- rhombohedral HgSn4Se8 in R-3m, rhombohedral: r2SCAN+rVV10 real part of the dielectric function at 633 nm 8.7, optical dielectric constant (imaginary part, 633 nm) 3.1